Simulation summary

When a Zn atom (bonded to 4 O; 3.63 Å from the defect) at an O vacancy (charge +2; the missing O was bonded to 3 In and 1 Zn; nearest metals In at 2.3 Å, In at 2.4 Å, In at 2.7 Å, Zn at 2.8 Å and Zn at 3.2 Å) in amorphous indium-zinc oxide (1:5 In:Zn) is calculated with HSE06 on r2SCAN geometries (remark: such values missed their lab check; a learned potential made the glass; the sign means little, as η is near 1), the nuclear quadrupole coupling constant C_Q of ⁶⁷Zn is -11.0 MHz.

We ran HSE06 on r2SCAN geometries on a Zn atom (bonded to 3 O; to 4 O without the defect; 3.85 Å from the defect) at an O vacancy (charge +2; the missing O was bonded to 2 In and 2 Zn; nearest metals Zn at 2.3 Å, In at 2.4 Å, In at 2.4 Å, Zn at 2.7 Å and In at 3.8 Å) in amorphous indium-zinc oxide (5:1 In:Zn) (remark: such values missed their lab check; a learned potential made the glass) and found that its nuclear quadrupole coupling constant C_Q of ⁶⁷Zn is 56.5 MHz.

When a Zn atom (bonded to 4 O at 1.94 to 2.03 Å) in amorphous indium-zinc oxide (2:1 In:Zn) (melt-quench model no. 8, without defects) is calculated with r²SCAN (remark: such values missed their lab check; a learned potential made the glass), the nuclear quadrupole coupling constant C_Q of ⁶⁷Zn is -21.5 MHz and the EFG asymmetry parameter η is 0.26.

When a Zn atom (neighbours O at 1.94, 2.04 and 2.05 Å; H at 1.61 Å; nearest metal Zn at 3.05 Å; 1.61 Å from the defect) at two interstitial H from a split H2 (charge 0; as one H on metal and a hydroxyl; the metals nearest to either H are Zn at 1.6 Å, Zn at 2.4 Å, Zn at 2.4 Å, Zn at 2.5 Å and In at 2.6 Å) in amorphous In-Zn oxide (In:Zn = 1:2) is calculated with LAK on r2SCAN geometries (remark: such values missed their lab check; a learned potential made the glass), the nuclear quadrupole coupling constant C_Q of ⁶⁷Zn is -17.9 MHz and the EFG asymmetry parameter η is 0.66.

We ran HSE06 on r2SCAN geometries on a Zn atom (bonded to 4 O; 2.59 Å from the defect) at an O vacancy (charge 0; the missing O was bonded to 3 Ga; nearest metals Ga at 1.6 Å, Ga at 2.5 Å, Zn at 2.6 Å, Ga at 2.6 Å and Ga at 3.3 Å) in a-In–Ga–Zn–O with cation ratio In:Ga:Zn = 1:3:2 (remark: such values missed their lab check; a learned potential made the glass) and found that its nuclear quadrupole coupling constant C_Q of ⁶⁷Zn is 23.1 MHz.

We ran HSE06 on r2SCAN geometries on a Zn atom (bonded to 4 O; 2.03 Å from the defect) at an O vacancy (charge +2; the missing O was bonded to 1 Ga and 3 Zn; nearest metals Zn at 2.0 Å, Zn at 2.1 Å, Zn at 2.1 Å, Ga at 2.5 Å and Zn at 3.2 Å) in a-In–Ga–Zn–O with cation ratio In:Ga:Zn = 1:3:6 (remark: such values missed their lab check; a learned potential made the glass) and found that its nuclear quadrupole coupling constant C_Q of ⁶⁷Zn is 20.7 MHz.

When a Zn atom (bonded to 4 O; 3.66 Å from the defect) at an O vacancy (charge 0; the missing O was bonded to 2 In and 2 Zn; nearest metals Zn at 1.6 Å, Zn at 1.8 Å, In at 1.8 Å, In at 2.5 Å and Zn at 3.7 Å) in a-In–Ga–Zn–O with cation ratio In:Ga:Zn = 3:1:1 is calculated with HSE06 on r2SCAN geometries (remark: such values missed their lab check; a learned potential made the glass), the nuclear quadrupole coupling constant C_Q of ⁶⁷Zn is -31.9 MHz.

We ran HSE06 on r2SCAN geometries on a Zn atom (bonded to 4 O; 3.97 Å from the defect) at interstitial H (charge -1; as H on metal; nearest metals Zn at 1.7 Å, Zn at 1.9 Å, In at 2.3 Å, Ga at 2.4 Å and Zn at 3.1 Å) in a-In–Ga–Zn–O with cation ratio In:Ga:Zn = 5:1:3 (remark: such values missed their lab check; a learned potential made the glass; usually not the lowest form at this charge) and found that its nuclear quadrupole coupling constant C_Q of ⁶⁷Zn is 29.8 MHz.

When a Zn atom (bonded to 4 O at 1.93 to 2.05 Å) in amorphous gallium-zinc oxide (2:1 Ga:Zn) (melt-quench model no. 4, without defects) is calculated with r²SCAN (remark: such values missed their lab check; a learned potential made the glass), the nuclear quadrupole coupling constant C_Q of ⁶⁷Zn is 17.1 MHz and the EFG asymmetry parameter η is 0.27.

When a Zn atom (bonded to 4 O; 3.81 Å from the defect) at an O vacancy holding one H (charge +1; as H on metal; the missing O was bonded to 3 In; nearest metals In at 1.9 Å, In at 2.3 Å, In at 2.6 Å, Zn at 3.3 Å and Zn at 3.3 Å) in amorphous indium-zinc oxide (1:1 In:Zn) is calculated with r²SCAN (remark: such values missed their lab check; a learned potential made the glass; includes a lasting rearrangement of the glass), the nuclear quadrupole coupling constant C_Q of ⁶⁷Zn is 35.0 MHz and the EFG asymmetry parameter η is 0.51.

We ran HSE06 on r2SCAN geometries on a Zn atom (bonded to 5 O; to 4 O without the defect; 2.71 Å from the defect) at interstitial H (charge +1; as a hydroxyl; nearest metals In at 2.4 Å, Zn at 2.4 Å, Zn at 2.5 Å, Zn at 2.6 Å and Zn at 2.7 Å) in a-In–Ga–Zn–O with cation ratio In:Ga:Zn = 2:1:3 (remark: such values missed their lab check; a learned potential made the glass) and found that its nuclear quadrupole coupling constant C_Q of ⁶⁷Zn is -26.3 MHz.

When a Zn atom (bonded to 4 O; 3.97 Å from the defect) at an O vacancy holding one H (charge -1; as H on metal; the missing O was bonded to 1 Ga and 2 Zn; nearest metals Zn at 1.3 Å, Zn at 2.0 Å, Ga at 2.7 Å, Ga at 3.2 Å and Ga at 3.4 Å) in amorphous Ga-Zn oxide (Ga:Zn = 1:2) is calculated with HSE06 on r2SCAN geometries (remark: such values missed their lab check; a learned potential made the glass; metals trap two of the electrons, and in HSE06 such forms are almost never as stable as charge +1), the nuclear quadrupole coupling constant C_Q of ⁶⁷Zn is 22.0 MHz.

We ran HSE06 on r2SCAN geometries on a Zn atom (bonded to 4 O; 2.57 Å from the defect) at interstitial H (charge -1; as a hydroxyl; nearest metals Ga at 2.2 Å, Zn at 2.4 Å, Zn at 2.5 Å, Ga at 2.5 Å and Zn at 2.6 Å) in a-In–Ga–Zn–O with cation ratio In:Ga:Zn = 1:2:1 (remark: such values missed their lab check; a learned potential made the glass; metals trap two of the electrons, and in HSE06 such forms are almost never as stable as charge +1; includes a lasting rearrangement of the glass) and found that its nuclear quadrupole coupling constant C_Q of ⁶⁷Zn is -29.2 MHz.

When a Zn atom (bonded to 4 O; 2.49 Å from the defect) at an O vacancy holding two H (charge 0; as one H on metal and a hydroxyl; the missing O was bonded to 2 In and 1 Ga; nearest metals Ga at 1.9 Å, In at 2.3 Å, In at 2.5 Å, Zn at 3.2 Å and Zn at 3.8 Å) in a-In–Ga–Zn–O with cation ratio In:Ga:Zn = 5:1:6 is calculated with LAK on r2SCAN geometries (remark: such values missed their lab check; a learned potential made the glass; it may ionize in a larger cell), the nuclear quadrupole coupling constant C_Q of ⁶⁷Zn is 25.4 MHz.

When a Zn atom (bonded to 5 O; 3.18 Å from the defect) at an O vacancy holding one H (charge -1; as H on metal; the missing O was bonded to 1 In and 3 Zn; nearest metals Zn at 1.9 Å, Zn at 2.0 Å, Zn at 2.1 Å, In at 2.2 Å and Zn at 3.1 Å) in amorphous indium-zinc oxide (1:3 In:Zn) is calculated with HSE06 on r2SCAN geometries (remark: such values missed their lab check; a learned potential made the glass; it may ionize in a larger cell; metals trap two of the electrons, and in HSE06 such forms are almost never as stable as charge +1), the nuclear quadrupole coupling constant C_Q of ⁶⁷Zn is 20.5 MHz.

When a Zn atom (bonded to 4 O; to 5 O without the defect; 2.55 Å from the defect) at an O vacancy with one H 4.2 Å away (charge -1; as H on metal; the missing O was bonded to 2 In and 1 Zn; the metals nearest to the vacant site are In at 1.6 Å, In at 1.8 Å, Zn at 2.2 Å, Zn at 2.6 Å and In at 3.4 Å) in underdense amorphous InGaZnO4 of density 5.24 g/cm³ is calculated with HSE06 on r2SCAN geometries (remark: such values missed their lab check; a learned potential made the glass; metals trap two of the electrons, and in HSE06 such forms are almost never as stable as charge +1), the nuclear quadrupole coupling constant C_Q of ⁶⁷Zn is -22.1 MHz.

We ran r²SCAN on a Zn atom (bonded to 4 O; 3.98 Å from the defect) at interstitial H (charge -1; as H on metal; nearest metals Zn at 1.7 Å, Zn at 1.7 Å, Zn at 2.8 Å, Zn at 3.1 Å and Ga at 3.2 Å) in amorphous gallium-zinc oxide (1:1 Ga:Zn) (remark: such values missed their lab check; a learned potential made the glass; usually not the lowest form at this charge; the sign means little, as η is near 1) and found that its nuclear quadrupole coupling constant C_Q of ⁶⁷Zn is 17.9 MHz and its EFG asymmetry parameter η is 0.93.

We ran HSE06 on r2SCAN geometries on a Zn atom (neighbours O at 1.93, 1.95 and 1.98 Å; H at 1.67 Å; nearest metal Zn at 2.55 Å; 1.67 Å from the defect) at an O vacancy holding one H (charge +1; as H on metal; the missing O was bonded to 5 Zn; nearest metals Zn at 2.1 Å, Zn at 2.1 Å, Zn at 2.4 Å, Zn at 2.4 Å and Zn at 2.8 Å) in amorphous Ga-Zn oxide (Ga:Zn = 1:5) (remark: such values missed their lab check; a learned potential made the glass) and found that its nuclear quadrupole coupling constant C_Q of ⁶⁷Zn is 20.7 MHz and its EFG asymmetry parameter η is 0.54.

When a Zn atom (bonded to 4 O; 3.32 Å from the defect) at an O vacancy with one H 2.1 Å away (charge -1; as H on metal; the missing O was bonded to 3 In; the metals nearest to the vacant site are In at 1.8 Å, In at 2.1 Å, In at 2.5 Å, In at 3.7 Å and In at 3.7 Å) in amorphous In-Ga-Zn oxide (In:Ga:Zn = 3:1:2) is calculated with r²SCAN (remark: such values missed their lab check; a learned potential made the glass; the structure isn't a minimum in HSE06; it may ionize in a larger cell; metals trap two of the electrons, and in HSE06 such forms are almost never as stable as charge +1), the nuclear quadrupole coupling constant C_Q of ⁶⁷Zn is 24.7 MHz and the EFG asymmetry parameter η is 0.44.

When a Zn atom (bonded to 4 O; to 5 O without the defect; 3.72 Å from the defect) at interstitial H (charge +1; as a hydroxyl; nearest metals Zn at 2.4 Å, In at 2.5 Å, Zn at 2.5 Å, In at 2.6 Å and Zn at 2.7 Å) in a-In–Ga–Zn–O with cation ratio In:Ga:Zn = 1:1:4 is calculated with r²SCAN (remark: such values missed their lab check; a learned potential made the glass; includes a lasting rearrangement of the glass), the nuclear quadrupole coupling constant C_Q of ⁶⁷Zn is 22.5 MHz and the EFG asymmetry parameter η is 0.83.

When a Zn atom (bonded to 4 O; 2.87 Å from the defect) at an O vacancy (charge +2; the missing O was bonded to 2 In and 1 Ga; nearest metals Ga at 2.3 Å, In at 2.5 Å, In at 2.6 Å, Zn at 2.9 Å and In at 3.1 Å) in a-In–Ga–Zn–O with cation ratio In:Ga:Zn = 3:2:1 is calculated with LAK on r2SCAN geometries (remark: such values missed their lab check; a learned potential made the glass; the sign means little, as η is near 1), the nuclear quadrupole coupling constant C_Q of ⁶⁷Zn is -9.4 MHz.

When a Zn atom (bonded to 5 O; 3.99 Å from the defect) at an O vacancy (charge +2; the missing O was bonded to 4 Ga; nearest metals Ga at 2.0 Å, Ga at 2.1 Å, Ga at 2.3 Å, Ga at 2.4 Å and Ga at 3.6 Å) in amorphous Ga-Zn oxide (Ga:Zn = 5:1) is calculated with HSE06 on r2SCAN geometries (remark: such values missed their lab check; a learned potential made the glass), the nuclear quadrupole coupling constant C_Q of ⁶⁷Zn is 29.4 MHz.

When a Zn atom (bonded to 4 O; to 5 O without the defect; 3.31 Å from the defect) at interstitial H (charge -1; as a hydroxyl; nearest metals Ga at 2.3 Å, Zn at 2.4 Å, In at 2.9 Å, Zn at 3.1 Å and In at 3.3 Å) in amorphous In-Ga-Zn oxide (In:Ga:Zn = 2:1:2) is calculated with r²SCAN (remark: such values missed their lab check; a learned potential made the glass; the structure isn't a minimum in HSE06; metals trap two of the electrons, and in HSE06 such forms are almost never as stable as charge +1; includes a lasting rearrangement of the glass), the nuclear quadrupole coupling constant C_Q of ⁶⁷Zn is -16.1 MHz and the EFG asymmetry parameter η is 0.77.

We ran LAK on r2SCAN geometries on a Zn atom (bonded to 4 O; 3.60 Å from the defect) at an O vacancy holding one H (charge -1; as H on metal; the missing O was bonded to 4 In; nearest metals In at 2.0 Å, In at 2.5 Å, In at 2.5 Å, Ga at 2.7 Å and In at 3.2 Å) in amorphous In-Ga-Zn oxide (In:Ga:Zn = 10:1:1) (remark: such values missed their lab check; a learned potential made the glass; it may ionize in a larger cell; metals trap two of the electrons, and in HSE06 such forms are almost never as stable as charge +1; includes a lasting rearrangement of the glass) and found that its nuclear quadrupole coupling constant C_Q of ⁶⁷Zn is -16.2 MHz.

We ran r²SCAN on a Zn atom (bonded to 4 O; 3.47 Å from the defect) at an O vacancy holding one H (charge -1; as H on metal; the missing O was bonded to 2 In and 2 Zn; nearest metals Zn at 1.9 Å, In at 2.1 Å, Zn at 2.7 Å, In at 3.0 Å and Ga at 3.2 Å) in a-In–Ga–Zn–O with cation ratio In:Ga:Zn = 1:1:2 (remark: such values missed their lab check; a learned potential made the glass; metals trap two of the electrons, and in HSE06 such forms are almost never as stable as charge +1) and found that its nuclear quadrupole coupling constant C_Q of ⁶⁷Zn is -30.2 MHz and its EFG asymmetry parameter η is 0.81.